Calculated properties

According to PBEsol on HSE06 geometries, a Mn_Ga-Al_Ga pair in hexagonal GaN (charge -1, spin 5/2, about C1 symmetry, nucleus: Ga with 4 N at 1.90 to 1.96 Å, 3.2 Å from the atom with the most spin, mean of 2 alike) (remark: the isotropic part lacks core polarization) has an isotropic ⁶⁹Ga hyperfine coupling a of 12.2 MHz and an axial ⁶⁹Ga hyperfine coupling b (A∥ = a + 2b) of 0.58 MHz.
At the DD-PBE0 on HSE06 geometries level, a v_As-Si_As pair in zinc-blende GaAs (charge +1, spin 1/2, about Cs symmetry, nucleus: Ga with 1 Si at 2.35 Å and 2 As at 2.42 Å, 4.32 Å from the atom with the most spin) (remark: this charge is never the stable one; the isotropic part lacks core polarization) shows an isotropic ⁶⁹Ga hyperfine coupling a of 13.8 MHz and an axial ⁶⁹Ga hyperfine coupling b (A∥ = a + 2b) of 12.1 MHz.